DFT results

According to r²SCAN+rVV10, non-polar orthorhombic (Pbcn) HfO2 with N on 3.12% of the anion sites and F on 3.12% of the anion sites (stress-free, Hf32O60N2F2 cell) has an effective coordination number of F of 2.9 and a mean bond length of F of 2.255 Å.